Computed values

| formula | space group | functional | result |
|---|---|---|---|
| BaSr3Zn4In4 | Pm | BEEF-vdW | density of electronic states g(E) within roughly 0.4 eV on either side of the Fermi level 0.573 states/eV per atom |
| Pb3Si11 (lead silicide) | I-4m2, no. 119 | GGA-PBEsol | density of electronic states g(E) within roughly 0.4 eV on either side of the Fermi level 0.149 states/eV per atom; polycrystalline shear modulus in the Voigt-Reuss-Hill approximation 35.01 GPa; modulus of elasticity (Hill average) 90.13 GPa; second-order elastic constant C11 120.5 GPa; second-order elastic constant C12 36.19 GPa; second-order elastic constant C13 54.95 GPa |
| HfTa3Pd2Si4 (hafnium tantalum palladium silicide) | Cm, no. 8 | optB88-vdW | density of electronic states g(E) within roughly 0.4 eV on either side of the Fermi level 0.323 states/eV per atom |
| IrPdO4 (iridium palladium oxide) | Cmmm, no. 65 | DFT-LDA | density of electronic states g(E) within roughly 0.4 eV on either side of the Fermi level 0.651 states/eV per atom; maximum spin magnetic moment on a single atom 0.000 Bohr magnetons |